{"compound": "monoclinic HfO2", "space_group": "P21/c", "system": "Ca on Hf's site next to Ta on Hf's site, charge 0, spin 1/2, about C1 symmetry, nucleus: Hf with 7 O at 1.97 to 2.38 Å, 2.11 Å from the atom with the most spin", "method": "HSE06", "remark": "this charge is never the stable one; the isotropic part lacks core polarization", "principal component of A(¹⁷⁷Hf) with the smallest absolute value [MHz]": -21.0, "¹⁷⁷Hf principal hyperfine coupling constant (middle by magnitude) [MHz]": -24.8, "largest-magnitude principal value of the ¹⁷⁷Hf hyperfine tensor [MHz]": -26.9}
{"compound": "hafnon (hafnium orthosilicate)", "system": "nearest-neighbor F_O–F_O pair, charge +1, spin 1/2, about C2 symmetry, nucleus: Hf with 8 O at 2.11 to 2.31 Å, 5.52 Å from the atom with the most spin, mean of 2 alike", "method": "HSE06", "remark": "this charge is never the stable one; the isotropic part lacks core polarization", "principal component of A(¹⁷⁷Hf) with the smallest absolute value [MHz]": 2.15, "¹⁷⁷Hf principal hyperfine coupling constant (middle by magnitude) [MHz]": 2.17, "largest-magnitude principal value of the ¹⁷⁷Hf hyperfine tensor [MHz]": 2.51}